Computed values

## clean Si(100)-p(2×2) with buckled dimers, C atom (in CH3; bonded to 3 H, and to Si of the surface) of reacted Pt(MeCp)Me3 (split into C8H13Pt (on Si) and CH3 (on Si)), adsorbate coverage of 0.85 per nm²
r2SCAN on r2SCAN+rVV10 geometries results
remark: other products may be lower
Bader charge of C (ground state): -0.70 e
Bader charge of C (with the core hole, counting its charge): -1.42 e
adsorbate's gain of Bader electrons with the core hole (which overstates the charge transfer): 0.25

## polar orthorhombic hafnia (space group Pca2_1, orthorhombic), O vacancy defect neighboring an O vacancy defect, charge -1, spin 1/2, on the O site with 4 Hf at a mean 2.18 Å and the O site with 4 Hf at a mean 2.18 Å, about C1 symmetry, nucleus: Hf with 6 O at 2.09 to 2.33 Å, 3.39 Å from the atom with the most spin
DD-PBE0 on HSE06 geometries results
remark: hardly checked against measurements for such a metal; this charge is never the stable one; the electron may be partly the host's own; the orbital term is left out, and may be large; the isotropic part lacks core polarization
isotropic ¹⁷⁷Hf hyperfine coupling a: -16.0 MHz
axial ¹⁷⁷Hf hyperfine coupling b (A∥ = a + 2b): -1.72 MHz

## β-ZrF4(-111), reaction Zr* + 4 F* + pyridine(g) → Zr vacancy + ZrF4(py)(g) (py = pyridine) at a top Zr atom (originally bonded to 6 F), 1.80 nm² cell
r2SCAN+rVV10 results
remark: not checked against measurements
overall reaction energy per atom removed: 1.61 eV

## amorphous InGaZnO4 (a-InGaZnO4), O atom (bonded to 2 In, 1 Ga and 1 Zn; 2.94 Å from the defect) at an O vacancy holding one H (charge +1; as H on metal; the missing O was bonded to 1 In, 1 Ga and 1 Zn; nearest metals Zn at 1.9 Å, Ga at 2.0 Å, In at 2.2 Å, Ga at 2.6 Å and Ga at 2.9 Å)
DFT (r2SCAN) results
remark: such values missed their lab check; a learned potential made the glass; the sign means little, as η is near 1
quadrupole coupling C_Q of ¹⁷O: 1.33 MHz
field-gradient asymmetry η: 0.92

## As on In's site in free-standing monolayer InSe
r2SCAN+rVV10 results
remark: not checked against measurements
formation energy when neutral (from solid As and solid In): 2.35 eV

## normal-density SiO2 continuous random network generated by bond switching, reaction Si-O + NH3 → Si-NH2 + H-O of one molecule with one Si-O bond, one site chosen for a low-lying TS, d(Si–O) = 1.63 Å, ∠Si–O–Si = 131°, 4 O on the attacked Si, 2 Si on the leaving O
r2SCAN+rVV10 results
remark: the glass is a bond-switching model
zero-point correction to the energy of the molecule beside the bond before it reacts (relative to the free gas and the empty glass): 0.14 eV
zero-point correction to the transition-state energy (relative to the free gas and the empty glass): 0.08 eV
zero-point correction to the reaction energy (from the free gas and the empty glass): 0.08 eV

## amorphous In-Zn-O with In:Zn = 1:2, O atom (bonded to 2 In and 2 Zn at 2.00 to 2.26 Å), quenched sample no. 2, free of defects
HSE06 on r2SCAN geometries results
remark: such values missed their lab check; a learned potential made the glass
quadrupole coupling C_Q of ¹⁷O: 3.07 MHz

## reaction Mo(CH2CHCH2)Cp(CO)2* → Mo(cyclo[CCHCHCHCH])(CH2CHCH2)(CO)2* + H* on Mo(110) precovered with 11.4 H per nm², supercell area of 1.75 nm²
harmonic transition-state theory on r2SCAN+rVV10//rev-vdW-DF2 results
remark: the same calculation in rev-vdW-DF2 missed its lab check on clean surfaces' barriers; may be too fast, as any rise to the separated fragments isn't counted
log10 of the reaction probability per collision from the gas (300 °C, if the layer doesn't block it): 0.0

## Ni5Ga3Sn2 (space group Cmcm, orthorhombic), r2SCAN-optimized geometry with lattice parameters a < c < b
LAK + Boltzmann transport with a constant mean free path results
remark: the same calculation in r2SCAN missed its lab check; so anisotropic that a polycrystal's value can lie far from the mean
ordinary weak-field Hall coefficient at 295 K (negative if electron-like) (field along a): 4.17 ×10⁻¹⁰ m³/C
ordinary weak-field Hall coefficient at 295 K (negative if electron-like) (field along b): -0.118 ×10⁻¹⁰ m³/C
ordinary weak-field Hall coefficient at 295 K (negative if electron-like) (field along c): 0.350 ×10⁻¹⁰ m³/C
ordinary weak-field Hall coefficient at 295 K (negative if electron-like) (averaged over directions): 1.47 ×10⁻¹⁰ m³/C

## reaction of SnCl2 with Si2H6 to form Sn(SiH3)Cl and SiH3Cl in the gas phase
ωB97M-V//ωB97X-D3(BJ) results
remark: not checked against measurements
activation enthalpy at 298 K (from separated reactants, singlet path): 113.9 kJ/mol

## (0001)-oriented β-Si3N4 with surface concentrations of 6.0 × 10¹⁴ NH2/cm² and 6.0 × 10¹⁴ NH/cm², Si atom (in SiH2; bonded to 2 H, and to N of the surface) of the adsorbed product of the step N-SiH3* + H → N-SiH2* + H2 (earlier: SiH3(NiPr2) binds at N-H and loses NiPr2 as HNiPr2), adsorbate coverage of 0.67 per nm²
r2SCAN on r2SCAN+rVV10 geometries results
remark: the product may have lower forms; less sure, as electrons probably drifted into a level that the hole pulls down
Bader charge of Si (with the core hole, counting its charge): 1.55 e
local spin moment of Si (with the core hole): 0.19 μB
adsorbate's gain of Bader electrons with the core hole (which overstates the charge transfer): 0.64

## hexagonal close-packed ruthenium, Cr at a substitutional site
DFT (r2SCAN) results
remark: the same calculation in PBEsol missed its lab check
lowest principal value of the elastic dipole (positive if it expands the crystal): -2.1 eV
middle principal value of the elastic dipole (positive if it expands the crystal): -2.1 eV
highest principal value of the elastic dipole (positive if it expands the crystal): -1.2 eV

## a Si dangling bond (backed by three Si) near the interface of HfO2/SiO2 on Si(001), 0.7 Å into the Si from interface 4, the lower (001) face of Si against SiO2
hybrid DFT (HSE06) results
remark: one site in one model; this method missed its lab check
isotropic Si-29 hyperfine coupling of the atom with the most spin (charge state 0): -261.4 MHz

## clean TiN(100), surface Ti atom (bonded to 5 N, and to Cl of the adsorbate; level with the adsorbate-free surface's top heavy atom; one of 4 alike) beside intact adsorbed TiCl4, adsorbate coverage of 0.86 per nm²
r2SCAN ΔSCF on r2SCAN+rVV10 geometries results
remark: its lab check passed, but had no case like this; its calibration, in a metal, may not carry over
core-level Ti 2p3/2 binding energy (from the Fermi level, calibrated to one measured line): 454.88 eV

## unimolecular decomposition of POF3(g) to PF3(g) and O(g)
ωB97M-V//ωB97X-D3(BJ) results
remark: not checked against measurements
bond dissociation energy at 0 K: 5.43 eV

## amorphous phase of In-Ga-Zn-O with 4:2:3 cation stoichiometry, O atom (bonded to 2 Ga and 2 Zn; 3.75 Å from the defect) at an O vacancy (charge +2; the missing O was bonded to 2 In, 1 Ga and 1 Zn; nearest metals Ga at 2.0 Å, In at 2.1 Å, In at 2.5 Å, Zn at 2.6 Å and Zn at 3.2 Å)
LAK on r2SCAN geometries results
remark: such values missed their lab check; a learned potential made the glass
quadrupole coupling C_Q of ¹⁷O: -2.42 MHz

## amorphous In-Ga-Zn oxide (In:Ga:Zn = 1:1:2), Zn atom (bonded to 5 O at 2.05 to 2.10 Å), defect-free, quenched sample 6
r2SCAN with semicore states results
remark: such values missed their lab check; a learned potential made the glass
quadrupole coupling C_Q of ⁶⁷Zn: 19.7 MHz

## polar orthorhombic (Pca21) ZrO2 with Y on 3.12% of the cation sites and Ta on 3.12% of the cation sites, stress-free, one quasi-random Zr30YTaO64 cell, lowest unconstrained path found for polarization reversal in 32 formula units
HSE06 on r2SCAN+rVV10 geometries results
remark: not checked against measurements
switching barrier: 33.3 meV per formula unit

## bare α-Al2O3(0001), surface Al atom (bonded to 3 O, and to Cl of the adsorbate; 0.6 Å above the adsorbate-free surface's top heavy atom; one of 2 alike) beside reacted SiH2Cl2 (split into SiH2 (on O) and 2 × Cl (on Al)), coverage 0.73 per nm²
HSE06 ΔSCF on r2SCAN+rVV10 geometries results
remark: its lab check passed, but had no case like this; other products may be lower
core-level Al 2p3/2 binding-energy shift (relative to the substrate's own line): -0.18 eV

## Ge(110):H with a single H on every topmost Ge atom, surface Ge atom (bonded to H and 3 Ge; level with the surface's top heavy atom; one of 12 alike)
r2SCAN ΔSCF on r2SCAN+rVV10 geometries results
remark: a 3p hole stands in for the 3d one
core-level Ge 3d5/2 binding energy (from the vacuum level, calibrated to one measured line): 33.89 eV
core-level Ge 3d5/2 binding-energy shift (relative to the substrate's own line): 0.23 eV
initial-state part of the Ge 3d5/2 shift (relative to the substrate's own line): -0.02 eV
final-state (screening) part of the Ge 3d5/2 shift (relative to the substrate's own line): 0.25 eV

## PtAl (space group P213), free-standing 0.56 nm thick (111) film, 8 atomic layers, unlike faces with the top one Pt-terminated and cut 0.87 Å above the next Al layer, 300 K, current along [10-1]
RPBE on rescaled r2SCAN geometries results
remark: not checked against measurements
ballistic conductance per width: 3.35 G₀/nm
ballistic conductance per cross-sectional area: 0.455 ×10¹⁵ S/m²
ratio to the bulk's ballistic conductance per area: 2.01
ratio to the bulk's conductivity (at the same constant relaxation time): 1.56

## the reaction CH3C(CH)CH2* → CH3C(CH)CH* + H* on Al/Ni-terminated NiAl(110)
harmonic transition-state theory on optB88-vdW//rev-vdW-DF2 results
remark: the same calculation in rev-vdW-DF2 missed its lab check on barriers
log10 of the forward rate constant in s⁻¹ (200 °C): 7.5
log10 of the forward rate constant in s⁻¹ (300 °C): 8.5
log10 of the forward rate constant in s⁻¹ (400 °C): 9.3
log10 of the backward rate constant in s⁻¹ (300 °C, per site at unit coverages): 7.9

## gas-phase dissociation AlMeEt → AlEt + CH3
r2SCAN-D4//ωB97X-D3(BJ) results
remark: not checked against measurements
bond dissociation energy at 0 K: 2.04 eV

## Cu adatom at a close-packed Rh(100) step
r2SCAN+rVV10 results
remark: this method missed its lab check on metal adatoms; the program warned about an electronic state; the slab's magnetism may be an artefact
adsorption energy at the step's foot, from the free atom (negative if bound): -4.322 eV

## defect complex of an oxygen vacancy and an added nitrogen atom near the a-Al2O3/a-InGaZnO4 heterointerface, z = 1.5 Å into amorphous InGaZnO4, with z = 0 at interface 1
hybrid DFT (HSE06) results
remark: one site in one model; the glass itself may hold the carrier; a nearby site is lower; a lower state of another sort isn't counted; this method missed its lab check
transition level above valence band of amorphous InGaZnO4 (+3/+2): 1.65 eV

## gaseous SiF(OH), name: fluoro(hydroxo)silicon
binary-encounter-Bethe (BEB) theory on Hartree-Fock orbitals with an ωB97M-V threshold results
remark: not checked against measurements
total electron-impact ionization cross section at 12 eV: 0.216 Å²
total electron-impact ionization cross section at 15 eV: 0.645 Å²
total electron-impact ionization cross section at 20 eV: 1.56 Å²
total electron-impact ionization cross section at 30 eV: 3.25 Å²
total electron-impact ionization cross section at 50 eV: 4.77 Å²
total electron-impact ionization cross section at 70 eV: 5.26 Å²

## interstitial H in amorphous In-Ga-Zn oxide (In:Ga:Zn = 1:3:6), 154-atom sample no. 2, Fermi level at the conduction band minimum, against ½H2
HSE06 (relaxed in HSE06) results
remark: a learned potential made the glass; the activation energy is too high, to judge by measurements
lowest formation energy plus long-range migration barrier (charge +1): 0.46 eV

## initially bare wurtzite ZnO(10-10), after adsorbing 8.9 HF per nm², 1.34 nm² cell
r2SCAN+rVV10 results
remark: a rebuilt layer, which a real surface needn't reach
mean Bader charge before the modification (surface Zn bonded to 2 F of the added atoms): 1.29 e
mean Bader charge after the modification (surface Zn bonded to 2 F of the added atoms): 1.37 e
mean length of the intact back bonds to O before the modification (surface Zn bonded to 2 F of the added atoms): 2.009 Å
mean length of the intact back bonds to O after the modification (surface Zn bonded to 2 F of the added atoms): 1.943 Å

## reactant complex of the gas-phase ligand exchange ScCp3 + Al(CH3)3 → Sc(CH3)Cp2 + Al(CH3)2Cp, singlet spin state
PBE0-D3(BJ)//ωB97X-D3(BJ) results
remark: not checked against measurements
enthalpy at 298 K relative to the separated reactants: -40.5 kJ/mol

## wurtzite aluminum nitride, Mg incorporated on the Al sublattice, charge 0, spin 1/2, about C3v symmetry, nucleus: N with 3 Al at 1.84 to 1.88 Å and 1 Mg at 1.99 Å, 3.33 Å from the atom with the most spin, mean of 3 alike
r2SCAN on HSE06 geometries results
remark: the sign means little, as η is near 1
quadrupole coupling eQVzz/h of ¹⁴N: -0.56 MHz

## Σ = 51 (117) STGB (tilt axis [1-10]) in fcc-Ir
DFT-PBEsol results
remark: the same calculation in r2SCAN missed its lab check
grain boundary energy: 1.858 J/m²

## tetragonal (P42/nmc) Hf0.5Zr0.5O2:Mn with Mn at a cation-site fraction of 9.38% and compensating V_O at an O-site fraction of 4.69%, zero pressure, one Zr15Hf14Mn3O61 SQS
DFT-PBEsol results
remark: not checked against measurements; the tetragonal cell is distorted, and is tetragonal only on average; an electronic state is unsure
shortest edge of the pseudocubic cell: 5.090 Å
middle edge of the pseudocubic cell: 5.094 Å
longest edge of the pseudocubic cell: 5.096 Å